{"compound": "hexagonal La2O3", "space_group": "P-3m1", "system": "vanadium incorporated on the La sublattice, total spin moment of 2 μB in the 0 charge state and 3 μB in the -1 charge state", "method": "r2SCAN", "remark": "the host also self-traps holes; such energies were too low in their lab check", "classical (Franck-Condon) emission energy for radiative hole capture at charge -1 [eV]": 1.63}
{"compound": "Si", "system": "Ge_Si-Si_i associate, total spin moment of 0 μB in the +2 charge state and 1 μB in the +1 charge state", "method": "HISS", "remark": "one charge is never the lowest (negative U); such values missed their lab check", "vertical emission energy for radiative electron capture at charge state +2 [eV]": 0.29, "vertical photoionization energy for electron emission from charge state +1 [eV]": 0.99, "classical (Franck-Condon) emission energy for radiative hole capture at charge +1 [eV]": 0.43, "Franck-Condon photoionization energy for hole release from charge +2 [eV]": 1.13}
{"compound": "monoclinic HfO2", "system": "Ti_Hf-H_i associate, net spin moment: 1 μB for charge 0, 0 μB for charge -1, metastable defect configuration for charge 0", "method": "HISS", "remark": "one charge is never the lowest (negative U); a lower electronic state was found; the host also self-traps holes; such values missed their lab check", "classical (Franck-Condon) emission energy for radiative hole capture at charge -1 [eV]": 1.45}
{"compound": "h-BN", "space_group": "P63/mmc", "system": "N_B center, total spin moment of 1 μB in the +1 charge state and 0 μB in the 0 charge state", "method": "HSE06", "remark": "such energies were too low in their lab check", "vertical emission energy for radiative electron capture at charge state +1 [eV]": 2.68, "vertical photoionization energy for electron emission from charge state 0 [eV]": 4.58, "classical (Franck-Condon) emission energy for radiative hole capture at charge 0 [eV]": 0.96, "Franck-Condon photoionization energy for hole release from charge +1 [eV]": 2.86}
{"compound": "anatase (O2Ti)", "system": "N_O center, total spin moment of 0 μB in the +7 charge state and 1 μB in the +6 charge state", "method": "HISS", "remark": "it has rearranged away from the named sites; the same atoms are lower as another defect; one charge is never the lowest (negative U); an unsure charge correction; such values missed their lab check", "vertical emission energy for radiative electron capture at charge state +7 [eV]": 0.36, "vertical photoionization energy for electron emission from charge state +6 [eV]": 4.28}
{"compound": "α-Al2O3", "space_group": "R-3c", "system": "interstitial N, net spin 1 μB at charge +2 and 2 μB at charge +1", "method": "r2SCAN", "remark": "the same atoms are lower as another defect; a lower electronic state was found; such energies were too low in their lab check", "vertical emission energy for radiative electron capture at charge state +2 [eV]": 0.56, "Franck-Condon photoionization energy for hole release from charge +2 [eV]": 6.59}
{"compound": "4H-CSi", "system": "Si_C-H_i associate, at the k site of the C sublattice, magnetization 1 μB (charge state 0) and 0 μB (charge state -1), metastable geometry in charge state 0", "method": "r2SCAN", "remark": "one charge is never the lowest (negative U); such energies were too low in their lab check", "vertical emission energy for radiative electron capture at charge state 0 [eV]": 1.15, "vertical photoionization energy for electron emission from charge state -1 [eV]": 1.74, "classical (Franck-Condon) emission energy for radiative hole capture at charge -1 [eV]": 0.86, "Franck-Condon photoionization energy for hole release from charge 0 [eV]": 1.45}
{"compound": "bixbyite In2O3", "space_group": "Ia-3", "system": "Co_In center, In site, CN = 6 (O), d_avg = 2.18 Å, M = 4 μB (q = 0), 3 μB (q = -1)", "method": "HISS", "remark": "the host also self-traps holes; such values missed their lab check", "classical (Franck-Condon) emission energy for radiative hole capture at charge -1 [eV]": 1.17, "Franck-Condon photoionization energy for hole release from charge 0 [eV]": 3.19}
{"compound": "HfO4Zr", "space_group": "Pc", "system": "Fe_Hf center, total spin moment of 5 μB in the -1 charge state and 4 μB in the -2 charge state", "method": "HSE06", "remark": "the host also self-traps holes; such energies were too low in their lab check", "classical (Franck-Condon) emission energy for radiative hole capture at charge -2 [eV]": 2.39, "Franck-Condon photoionization energy for hole release from charge -1 [eV]": 4.35}
{"compound": "beta-Ga2O3", "space_group": "C2/m", "system": "F on O's site next to a vacancy of Ga, on the Ga site with 4 O neighbours at a mean 1.84 Å and the O site with 3 Ga neighbours at a mean 1.91 Å, net spin 3 μB at charge +1 and 2 μB at charge 0, in a metastable form at charge 0", "method": "r2SCAN", "remark": "the spin is unsure; such energies were too low in their lab check", "vertical emission energy for radiative electron capture at charge state +1 [eV]": 1.74}
{"compound": "zinc-blende GaAs", "space_group": "F-43m", "system": "interstitial W, net spin 1 μB at charge +1 and 0 μB at charge 0", "method": "HISS", "remark": "such values missed their lab check", "vertical emission energy for radiative electron capture at charge state +1 [eV]": 0.37, "vertical photoionization energy for electron emission from charge state 0 [eV]": 0.74, "classical (Franck-Condon) emission energy for radiative hole capture at charge 0 [eV]": 0.98, "Franck-Condon photoionization energy for hole release from charge +1 [eV]": 1.35}